Calculated properties

compound & symmetry & method & wavelength of the reflectance dip [nm] & dip reflectivity R_dip [%] \\
\hline
tetragonal LiAcAgGe2 & No. 119 & DFT-r2SCAN & 540 & 40 \\
tetragonal Ti2RuPd & No. 123 & DFT-r2SCAN & 530 & 44 \\
rhombohedral CaPd2Ga & No. 166 & DFT-r2SCAN & 580 & 46 \\
CrB-type SrSi & Cmcm & DFT-r2SCAN & 460 & 37 \\
Cu10ZnAl6 & P-31m & DFT-r2SCAN & 620 & 56 \\
rhombohedral Sr2IrCu & No. 160 & r2SCAN+rVV10 & 530 & 39 \\
La3Y2Rh2 & C2/m & DFT-r2SCAN & 480 & 47 \\
cubic Sr4Sb3 & No. 220 & r2SCAN+rVV10 & 390 & 30 \\
tetragonal Ti5VMn4 & No. 123 & DFT-r2SCAN & 480 & 44 \\
SrCaAu2 & P4/mmm & DFT-r2SCAN & 520 & 27 \\
BaMg2PdGa & P4/mmm & DFT-r2SCAN & 740 & 41 \\
orthorhombic copper germanium selenide & - & DFT-r2SCAN & 610 & 26 \\
hexagonal Zr6SnBi2 & No. 189 & DFT-r2SCAN & 490 & 34 \\
monoclinic La3RuI3 & No. 11 & r2SCAN+rVV10 & 700 & 25 \\
monoclinic NbRuPd & No. 12 & DFT-r2SCAN & 470 & 59 \\
tetragonal Sr4InS5 & No. 79 & r2SCAN+rVV10 & 400 & 17 \\
Cu3AsS4 & I-42m & DFT-r2SCAN & 740 & 24 \\
orthorhombic Zr6IrPd5 & No. 71 & DFT-r2SCAN & 420 & 30 \\
Ba7Sn3N2 & Cmmm & DFT-r2SCAN & 610 & 39 \\
trigonal BiNiTe & No. 156 & r2SCAN+rVV10 & 650 & 59 \\
tetragonal WNi2Ru & No. 123 & DFT-r2SCAN & 420 & 60 \\
cubic TaCoRhGa & No. 216 & DFT-r2SCAN & 420 & 48 \\
tetragonal SrCa2ZnN & No. 123 & r2SCAN+rVV10 & 620 & 22 \\
ZrNi4B4 & P42/nmc & DFT-r2SCAN & 740 & 52 \\
monoclinic La6C2O3N & No. 12 & DFT-r2SCAN & 410 & 17 \\
tetragonal LaRuRhP2 & No. 119 & DFT-r2SCAN & 530 & 44 \\
tetragonal Sc4IrAu3 & No. 123 & DFT-r2SCAN & 510 & 27 \\
tetragonal Ti2Pd2Au2InAl & No. 115 & DFT-r2SCAN & 600 & 41 \\
CaLaY2Ru & P4/mmm & DFT-r2SCAN & 520 & 43 \\
Hf4CuAlN2 & P-6m2 & DFT-r2SCAN & 540 & 44 \\
rhombohedral PtTi3Se6 & No. 148 & DFT-r2SCAN & 550 & 35 \\
V4O9 & Pnma & r2SCAN+U & 630 & 16 \\